DFT results

When a neutral P vacancy (site 2 of 5) in In3Ga5P8 [Amm2] (32-atom cell, from the pure elements) is calculated with r2SCAN, the formation energy is 2.89 eV.

We ran HSE06 on a neutral Sn-on-Si antisite (site 3 of 3) in ordered Sn₀.₂₅Si₀.₂₅Ge₀.₅ [No. 25] (cell size N_atoms = 32) and found that its calculated widest gap near the Fermi level is 0.407 eV and its calculated gap between filled and empty levels is 0.407 eV.

We ran vdW-DF on KTlInTiCl₆ [No. 146] and found that its volume is 30.9 Å³/atom.

We ran HSE06 on Cr₂Ni₁₃ [No. 2] and found that its density of states within about 0.4 eV of the Fermi level is 0.822 states/eV per atom.

We ran r2SCAN on a neutral Ta-on-Ti antisite in TiTaMoRu [F-43m] (32-atom cell) and found that its mean outward shift of the defect site's first shell of neighbours is 0.006 Å and its largest shift of a host atom is 0.015 Å.

We ran PBEsol on the (10-11) face of Ti₇Co₆ [No. 166] (film 4.2 angstroms in thickness) and found that its surface energy is 2.78 J/m2.

We ran MACE-MPA-0 (machine-learned potential) on RhNi₂Pt₂ [No. 12] and found that its transverse speed of sound in a polycrystal is 2.349 km/s and its elastic Debye temperature is 328.3 K.

When the (11-20) surface of TaTiSi2 [R-3m] (5.4 Å film) is calculated with BLYP, the work function is 3.86 eV.